Simulation summary

Formula, Space group, Case, Method, Remark, "Equilibrium E_a for diffusion via vacancies, from the ground-state site [eV]"
Zr, P63/mmc, dissolved Ca, PBEsol on r2SCAN geometries, the same calculation in r2SCAN missed its lab check on differences between solutes, 2.62
Os, P63/mmc, dissolved Ti, RPBE on r2SCAN geometries, the same calculation in r2SCAN missed its lab check on differences between solutes, 5.96